Calculated properties

When the (10-11) surface of Mg-Zr compound Mg3Zr2 (R-3m, no. 166) (11.0 Å film) is calculated with HSE12s, the workfunction is 3.7 eV.

When the strontium titanium cobalt oxide Sr4TiCoO8 (Cmmm, no. 65) is calculated with DFT-PBEsol, the average volume per atom is 13 Å3/atom.

When Sb substituting for Te (site 6 of 7) in Mo3VSeTe7 (P3m1) (1 in 21) is calculated with B3LYP, the computed energy separation between the highest filled and lowest empty states is 0.000 eV, the total magnetic moment per cell is 4 Bohr magnetons and the highest spin magnetic moment among all atomic sites is 1.594 Bohr magnetons.

We ran DFT-HSE06 on the (10-10) surface of barium rhodium antimonide BaRh2Sb (R-3m, no. 166) (6.5 Å film) and found that its workfunction is 3.6 eV.